DFT results

Formula  Symmetry  Case  Theory  Remark  Result
Hf5Si3  No. 193  In at the Si position (In_Si), 1 in every 12 substituted  r2SCAN+rVV10  -  density of states within about 0.4 eV of the Fermi level 0.447 states/eV per atom
CuMg4O5  No. 139  Au at the Cu position (Au_Cu), 1 in every 5 substituted  HISS  -  net spin moment of the cell 3 μB; largest spin moment on one atom 0.778 μB
ordered InP0.5As0.5  No. 1  -  r2SCAN  -  lattice constant a 4.249 Å; lattice constant b 7.354 Å; lattice constant c 7.355 Å
Y2BiSbO6  R3  -  mBJ  doubtful  hole mass (harmonic mean over directions) 4.180 m_e
Mg3IrO6  R-3  Pt substituting for Ir (site 2 of 2), 1 in 4  SCAN+rVV10  not the ground state; doubtful: it includes the strain energy of another functional's geometry  substitution energy 1.23 eV
Al2As4BIn  No. 160  (11-20) face, film thickness 3.9 Å  LDA  -  computed band gap 1.58 eV
AuNb3  No. 123  (110) face, film thickness 7.1 Å  PBEsol  -  work function 4.51 eV
Cu2HfTe3  No. 2  -  r2SCAN  -  lattice constant a 4.081 Å; lattice constant b 7.310 Å; lattice constant c 10.39 Å